Simulation summary

single iron adatom at a close-packed step of V(110) by GGA-PBEsol (remark: the same calculation in r2SCAN+rVV10 missed its lab check on barriers; the adatom is metastable, as it's lower once it enters or rearranges the surface; functionals disagree on its spin) => activation energy for adatom hopping on the upper terrace 0.305 eV, activation energy for adatom hopping along the foot of the step 0.304 eV, step-down diffusion barrier via the hopping mechanism, relative to the upper-edge site 1.371 eV, ESB for a descending hop (descent transition state relative to terrace transition state) 1.122 eV, step-edge exchange barrier for downward transport, referenced to the adatom at the upper edge 0.176 eV, Schwoebel barrier for exchange at the step edge (descent saddle less terrace saddle) -0.073 eV
a single Sb adatom at an A step (with a square microfacet) of Rh(111) by r2SCAN+rVV10 (remark: this method missed its lab check on barriers; the slab's magnetism may be an artefact) => activation energy for adatom hopping on the upper terrace 0.235 eV, activation energy for adatom hopping along the foot of the step 0.555 eV, step-down diffusion barrier via the hopping mechanism, relative to the upper-edge site 0.569 eV, ESB for a descending hop (descent transition state relative to terrace transition state) 0.482 eV, step-edge exchange barrier for downward transport, referenced to the adatom at the upper edge 0.615 eV, Schwoebel barrier for exchange at the step edge (descent saddle less terrace saddle) 0.528 eV
Os/Os(0001), single adatom at a B-type step by RPBE (remark: the same calculation in r2SCAN+rVV10 missed its lab check on barriers) => activation energy for adatom hopping on the upper terrace 0.811 eV, activation energy for adatom hopping along the foot of the step 0.936 eV, step-down diffusion barrier via the hopping mechanism, relative to the upper-edge site 0.576 eV, ESB for a descending hop (descent transition state relative to terrace transition state) -0.096 eV, step-edge exchange barrier for downward transport, referenced to the adatom at the upper edge 0.932 eV, Schwoebel barrier for exchange at the step edge (descent saddle less terrace saddle) 0.260 eV
single indium adatom at a close-packed step of Al(100) by GGA-PBEsol (remark: the same calculation in r2SCAN+rVV10 missed its lab check on barriers) => activation energy for adatom hopping on the upper terrace 0.300 eV, activation energy for adatom hopping along the foot of the step 0.146 eV, step-down diffusion barrier via the hopping mechanism, relative to the upper-edge site 0.559 eV, ESB for a descending hop (descent transition state relative to terrace transition state) 0.223 eV, step-edge exchange barrier for downward transport, referenced to the adatom at the upper edge 0.687 eV, Schwoebel barrier for exchange at the step edge (descent saddle less terrace saddle) 0.351 eV